B3LYP-D4/C-PCM with 12 explicit outer waters run on [Ta(CH4N2O)(OH)5] (solvent: water), octahedral, singlet, ligand bound by 1 carbonyl O; ligand, in any protonation state: urea finished: mean bond length from Ta to the ligand's carbonyl O = 2.221 Å, average Ta–OH bond length = 1.972 Å, H-bond count with outer waters (solute as donor) = 5, number of H-bonds accepted from outer-shell waters = 5